| compound | case | method | remark | result |
|---|---|---|---|---|
| ZrO2 (polar orthorhombic, No. 29) doped with Si and Ce on 3.12% and 3.12% of the cation sites respectively | cell relaxed to zero stress, single Zr30SiCeO64 SQS, all units switched together through Pbcm, oxygen penetrating the cation planes | r²SCAN+rVV10 | this method missed its lab check; real films switch at far lower fields | intrinsic coercive field from the maximum slope of the switching path, forward 14.7 MV/cm; ideal coercive field from the steepest point of the switching energy profile, backward 16.6 MV/cm |
| F on N's site with added H near the interface of Al2O3 on GaN(0001) | 6.2 Å into the GaN from interface 1, the Ga face, (0001), of GaN against Al2O3 | HISS | one site in one model; not checked against measurements | passivation energy ΔE_pass w.r.t. molecular H2 at EF − E_VBM = Eg/2 in GaN (< 0 if exothermic) 0.81 eV |